Simulation summary

formula & case & functional & remark & bonded C–H distance [Å] & minimum bond distance r_min(C–C) [Å] & longest C-C bond distance [Å] & bonded C–N distance [Å] & Δz above the uppermost heavy atom of the adsorbate-free surface [Å] \\
\hline
bare Si(100) slab with p(2×2) dimer buckling & C atom (in C6H16NSi; bonded to H, 2 C and N; one of 2 alike) of reacted SiH3(NiPr2) (split into C6H16NSi (on Si) and H (on Si)), adsorption density 0.85 nm⁻² & r2SCAN+rVV10 & other products may be lower & 1.09 & 1.52 & 1.53 & 1.53 & 1.9 \\